Computed values

Formula; Symmetry; Theory; Result
Ti2CuGa3; Cm; r²SCAN; "mean net atomic charge of Ti from Bader analysis 1.20 e; mean net atomic charge of Cu from Bader analysis -0.66 e; mean net atomic charge of Ga from Bader analysis -0.58 e"
rubidium gold fluoride Rb2AuF; Pnma; r2SCAN+rVV10; "mean net atomic charge of Rb from Bader analysis 0.83 e; mean net atomic charge of Au from Bader analysis -0.78 e; mean net atomic charge of F from Bader analysis -0.88 e"
Ac2PtZn3; Pmm2; r²SCAN; "mean net atomic charge of Ac from Bader analysis 1.60 e; mean net atomic charge of Pt from Bader analysis -1.61 e; mean net atomic charge of Zn from Bader analysis -0.53 e"
rubidium potassium neptunium oxide Rb2KNp2O7; P-1; r2SCAN+U; "mean net atomic charge of Rb from Bader analysis 0.86 e; mean net atomic charge of K from Bader analysis 0.86 e; mean net atomic charge of Np from Bader analysis 2.75 e; mean net atomic charge of O from Bader analysis -1.15 e"
sodium manganese neptunium selenide Na3Mn2NpSe6; C2/m; r²SCAN; "mean net atomic charge of Na from Bader analysis 0.85 e; mean net atomic charge of Mn from Bader analysis 1.22 e; mean net atomic charge of Np from Bader analysis 1.90 e; mean net atomic charge of Se from Bader analysis -1.15 e"
thallium aluminum oxide TlAlO2; Fd-3m; r²SCAN; "mean net atomic charge of Tl from Bader analysis 0.74 e; mean net atomic charge of Al from Bader analysis 2.57 e; mean net atomic charge of O from Bader analysis -1.65 e"
TaOI2; C2/m; r2SCAN+rVV10; "mean net atomic charge of Ta from Bader analysis 2.06 e; mean net atomic charge of O from Bader analysis -1.22 e; mean net atomic charge of I from Bader analysis -0.42 e"
CdP3; Pmmn; r²SCAN; "mean net atomic charge of Cd from Bader analysis 0.66 e; mean net atomic charge of P from Bader analysis -0.22 e"